Formula; Symmetry; Case; Method; Lattice thermal conductivity within one 100 nm grain (a) [W/(m K)]; Lattice thermal conductivity within one 100 nm grain (b) [W/(m K)]; Lattice thermal conductivity within one 100 nm grain (c) [W/(m K)]
Dy3GaS6; Cmc21; at 600 K; r²SCAN; 1.3; 1.1; 1.4